Calculated properties

compound	symmetry	functional	calculated band gap [eV]
Li3Ni3TeO8	R-3m	r2SCAN meta-GGA	0.0